Simulation summary

With RPBE, we obtain for the (111) surface of Cu3Au-type MnNi3 (6.2 Å film) a near-Fermi-level density of states (DOS, window half-width ≈ 0.2 eV) of 1.182 states/eV per atom, a degree of spin polarisation around E_F of -44.23 % and a maximum site-projected spin moment of 3.596 μ_B. With SevenNet-0 (machine-learned potential), we obtain for SrCaZrRuO6 (I-4) a mean atomic volume of 13 Å^3/atom.